Calculated properties

Substitutional silicon on the gallium site (Si(Ga)) in rhombohedral Al1 Ga1 O6 Sc2 (space group R3) (1 out of 4) was studied in r2SCAN+D3(BJ)-ATM (remark: doubtful: it includes the strain energy of another functional's geometry), where its substitution energy equals 0.60 eV.